Computed values

We ran PBE0-D3(BJ)/SMD//B3LYP-D4 on the aqueous In(OH)2(H2O)-OIn(OH)2(H2O) + HBr reaction (In–O cleavage, In2O3 cluster model) (3 additional explicit water molecules, 1 M preassociated etchant, incoming ligand binds to the metal first) (remark: this method missed its lab check; a structure keeps a stray imaginary mode; includes the metal's uptake of water; the metal may hold too few waters; forms with a further bridge, which can be much lower, were left out) and found that its ΔG of the intermediate vs. separated reactants (bond intact, new ligand other than H2O on the metal, 25 °C) is -105.4 kJ mol⁻¹.

We ran PBE0-D3(BJ)/SMD//B3LYP-D4 on the aqueous cleavage of the Si-Si bond of SiH-Si at a corner of a ten-atom cage cut from silicon and capped with H, as on a (111) face (a cluster model of silicon) by HF (extra explicit waters: 3, etchant: 1 M, mechanism: associative) (remark: this method missed its lab check; a structure keeps a stray imaginary mode) and found that its relative Gibbs energy of the intermediate adduct (25 °C, separated reactants taken as zero) is 84.0 kJ mol⁻¹.